Computed values

crystal, case, functional, P displacement from the ideal lattice site [angstrom]
diamond-cubic germanium, "substitutional P, net charge +1 e", r²SCAN, 0.00
rock-salt magnesia, "P substitutional on Mg, net charge +1 e", r²SCAN, 0.33